Computed values

| Crystal | System | Theory | Remark | Result |
|---|---|---|---|---|
| a-Al₂Sn₂O₇/AlGaAs₂ interface | - | r2SCAN | a learned potential made the glass; this method failed its lab check | dielectric layer mass density 4.814 g/cm^3; electronic dielectric constant of the gate insulator 3.376 |
| Ti in place of W at the interface of WSi2(110) on Si(001) | 1.12×10¹⁴ per cm² | HSE06 | another sort of site lies lower; an idealized interface; the same calculation in r2SCAN failed its lab check | n-type Schottky barrier ΦBn 0.79 eV; p-type Schottky barrier height 0.36 eV |
| Pnma GdScO3(001) on Fm-3m Ba2MgWO6(110) | - | r²SCAN+rVV10 with HSE06 band edges | 4f levels left out | band offset VBM(GdScO₃) − VBM(Ba₂MgWO₆) 0.22 eV; band offset CBM(GdScO₃) − CBM(Ba₂MgWO₆) 2.21 eV |
| Ni₂Si/BeTe(001) metal-semiconductor junction | - | r²SCAN with HSE06 band edges | this method failed a lab check: a barrier's change between two contacts on one III–V crystal; this method failed a lab check: a barrier's change between two nitrides or other such compounds on Si or Ge | barrier height ΦBn 2.20 eV; barrier height ΦBp 0.21 eV |